DFT results

| Crystal | Symmetry | Functional | Result |
|---|---|---|---|
| TlScS2 | R-3m, no. 166 | r2SCAN meta-GGA | mh (∥ ab) 0.80 mₑ; hole mass parallel to the c-axis 0.17 mₑ |
| ordered K0.25Na0.75AlGeO4 | P2_1, no. 4 | r2SCAN meta-GGA | hole mass along the b-axis 11 mₑ; hole mass parallel to the c-axis 14 mₑ; effective mass of holes normal to the (100) plane 25 mₑ |
| Li2Nb(PO4)2 | Pnnm | r2SCAN meta-GGA | hole mass parallel to the c-axis 5.8 mₑ |
| C9H12O4 | P-1, no. 2 | r2SCAN+rVV10 | hole effective mass along a 2.9 mₑ; hole band mass in a direction inclined at 6° to [001] 5.0 mₑ |
| Rb2CeCuCl8 | P-1, no. 2 | r2SCAN+rVV10 | hole mass parallel to the c-axis 6.0 mₑ |
| La2NiMnO6 | C2/m | r2SCAN+U | hole mass along the b-axis 0.57 mₑ; hole band mass in a direction inclined at 4° to [001] 0.60 mₑ; hole effective mass at 4° from the a* axis 6.1 mₑ |
| CrTiVSe4 | Cm, no. 8 | r2SCAN meta-GGA | hole mass along the b-axis 2.6 mₑ; hole band mass in a direction inclined at 10° to [001] 3.3 mₑ; hole effective mass at 10° from the a* axis 8.3 mₑ |
| CsBi | P2_1/c, no. 14 | r2SCAN+rVV10 | hole mass along the b-axis 0.33 mₑ; mh* along [101] 1.8 mₑ; hole mass along an axis tilted 5° from [10−1] 3.4 mₑ |
| C8H6AgN3 | P21/c | r2SCAN+rVV10 | hole band mass in a direction inclined at 14° to [001] 1.7 mₑ; hole effective mass at 14° from the a* axis 1.8 mₑ; hole mass along the b-axis 4.2 mₑ |
| C4H7ClN2Na2O4S | Imma, no. 74 | r2SCAN+rVV10 | hole effective mass along a 1.4 mₑ; hole mass parallel to the c-axis 6.7 mₑ |
| Mg2Al2Se3S2 | P-3m1, no. 164 | r2SCAN+rVV10 | mh (∥ ab) 0.90 mₑ |
| CaYAl3O7 | P21 | r2SCAN meta-GGA | hole effective mass along a 3.8 mₑ; hole mass along the b-axis 27 mₑ; hole mass parallel to the c-axis 40 mₑ |
| MgIn6Cl8 | R-3 | r2SCAN+rVV10 | mh (∥ ab) 1.4 mₑ; hole mass parallel to the c-axis 3.3 mₑ |
| La3ZnAlS7 | P6_3, no. 173 | r2SCAN meta-GGA | mh (∥ ab) 1.3 mₑ; hole mass parallel to the c-axis 1.6 mₑ |
| Li2CuO2 | Immm | r2SCAN meta-GGA | hole effective mass along a 0.76 mₑ; hole mass parallel to the c-axis 35 mₑ |
| LiBrO3 | P2_1, no. 4 | r2SCAN+rVV10 | mh* along [101] 2.2 mₑ; hole mass along the b-axis 3.3 mₑ; mh* along [10−1] 7.2 mₑ |